With DFT-r2SCAN, we obtain for the Mo₂CoB₂ (1 1 2) surface (Immm, no. 71) (remark: on (112), with the saddle 0.21 eV below the gas) a dissociative adsorption barrier of gas-phase H₂O (r2SCAN) of 0.00 eV. With DFT-r2SCAN, we obtain for SrPd₄Si₂ (P4₂/mnm, no. 136) a difference in adsorption energy (H minus CO) at the r2SCAN level of 1.06 eV. With DFT-r2SCAN, we obtain for NdNiAl4 (Cmcm) an average energy of a set of vacancies of 1.36 eV. Calculations on In₃AsSe₃ (R3m, no. 160) with r2SCAN, with the LDA for the positron yield a positron lifetime in the defect-free lattice of 248 ps. Calculations on a P_S center in cinnabar (HgS) (P3₂21, no. 154) with r2SCAN+rVV10, against HSE06's band edges yield a depth of the deepest CTL from the closest band edge of 0.84 eV, a depth of the donor charge transition level from the CBM of 1.37 eV, an acceptor level above the VBM of 0.84 eV, a defect capture barrier Eb (classical) of 0.36 eV and an acceptor PL peak energy of 0.87 eV. Calculations on the ThWSn₂ (1 0 1) surface (Pnma, no. 62) with r2SCAN+rVV10 yield a work function of 3.77 eV. With the study of adsorption in HSE06+D4 (starting from r2SCAN's structures), we obtain for the (110) surface of chalcopyrite CuGaTe2 (I-42d) a HSE06-D4 adsorption energy of CO of -0.63 eV. Calculations on AgCuGa₂O₄ (P6̄m2, no. 187) with DFT-r2SCAN yield a volumetric mass density of 6.81 g cm⁻³, an energy relative to competing phases of 31 meV atom⁻¹ and an atomization energy per atom of 4.44 eV per atom.